Computed values

| Formula | Functional | Remark | Result |
|---|---|---|---|
| Pa-3 CuS2(100) on Fdd2 Ag2O3(010) | r2SCAN+rVV10 | this method failed a lab check: work of separation | ideal work of separation (W_sep) 2.18 J/m² |
| Cmmm Ta5B6(111) with a Fm-3m yttrium monoselenide (100) overlayer | r2SCAN+rVV10 | - | ideal work of separation (W_sep) 2.30 J/m²; shortest distance across the interface 2.44 Å; contact potential V_c -1.82 eV |
| platinum(111) on a diamond-type carbon(111) substrate | r2SCAN+rVV10 with HSE06 band edges | - | E_c − E_F at the interface 3.84 eV |
| germanium/Hg0.25Zn0.5Cd0.25S, pseudomorphic on Ge(110) | HSE06+SOC | this method failed a lab check: barrier for electrons | conduction band offset ΔE_c (positive if lower in Ge) -0.488 eV |
| potassium niobate/SrSn0.5Ti0.5O3, pseudomorphic on GdScO3(001) | a dielectric-dependent hybrid+SOC | this method failed a lab check: barrier for electrons | conduction band offset ΔE_c (positive if lower in KNbO3) 1.961 eV |
| ZrSi2 on Si(110), with segregated Mg | r2SCAN with HSE06 band edges | this method failed its lab check | E_c − E_F at the interface 0.40 eV; E_F − E_v at the interface 0.72 eV |
| monolayer tungsten ditelluride stacked on monolayer palladium diselenide | r2SCAN+rVV10 with HSE06 band edges | - | conduction band offset ΔE_c (positive if lower in PdSe2) 0.030 eV |
| monolayer MoSeTe stacked on monolayer Mo0.5W0.5Se2 | r2SCAN+rVV10 with HSE06 band edges | this method failed a lab check: barrier for holes | valence band offset ΔE_v (positive if lower in MoSeTe) -0.389 eV |
| Mo3Co deposited on amorphous zirconia | r2SCAN with HSE06 band edges | a learned potential made the glass; doubtful | E_F − E_v at the interface 3.867 eV |
| P-4m2 HgCdTe2(100) [zincblende (110)] covered by I-42d zinc tin antimonide (110), lattice match 2 | hybrid DFT (HSE06) | not checked against measurements | valence band offset ΔE_v (positive if lower in HgCdTe2) 0.58 eV; conduction band offset ΔE_c (positive if lower in HgCdTe2) 0.49 eV |
| palladium(111) on a lead fluoride (110) substrate | r2SCAN+rVV10 | - | vertical distance across the interface 2.48 Å |
| ZrPd3/germanium(111) interface | DFT (r2SCAN) | - | interfacial energy 0.91 J/m² |